First-principles data

1. GaAl5PAs5 (R3), neutral As vacancy (site 1 of 3), 24-atom cell: PBEsol (remark: doubtful) total spin moment per cell 0.317 μB, maximum atom-resolved spin moment 0.019 μB
2. HfTiIrAl<sub>8</sub> (I4/mmm): r2SCAN electronic density of states near the Fermi level (within about 0.4 eV) 0.389 states/eV per atom, formation energy referenced to the P4/mmm phases of Hf<sub>2</sub>IrAl<sub>8</sub> and Ti<sub>2</sub>IrAl<sub>8</sub> 4.529 meV atom⁻¹
3. TiMnO<sub>4</sub> (P2<sub>1</sub>/c), neutral Ti antisite on the Mn site (Ti<sub>Mn</sub>), 36-atom cell: r2SCAN average outward breathing displacement of the defect's nearest neighbours 0.046 angstrom, greatest distance moved by any host atom 0.050 angstrom
4. indium(III) phosphide, slab cut parallel to the (100) plane, about 14 Å thick, with As for the outermost P: HISS electron affinity χ 3.71 eV
5. TiTa<sub>2</sub>AlC<sub>2</sub> (P6<sub>3</sub>/mmc), neutral missing Ta atom (v<sub>Ta</sub>), 48-atom cell: r2SCAN average outward breathing displacement of the defect's nearest neighbours 0.009 angstrom, greatest distance moved by any host atom 0.082 angstrom
6. YZr2N3 (I4/mmm): LDA electronic density of states near the Fermi level (within about 0.4 eV) 0.268 states/eV per atom
7. Mg<sub>3</sub>Zn<sub>5</sub>S<sub>7</sub>Se (P3m1), Cd incorporated on the Zn sublattice (Cd<sub>Zn</sub>) (site 5 of 5), 1 in 15: r2SCAN substitutional energy 0.35 eV
8. Ba<sub>4</sub>Cd<sub>4</sub>P<sub>4</sub>Br<sub>3</sub>Cl (R3m): r2SCAN+D3(BJ) (remark: doubtful: it includes the strain energy of another functional's geometry) formation energy referenced to the R3m phases of BaCdPCl and BaCdPBr 0.965 meV atom⁻¹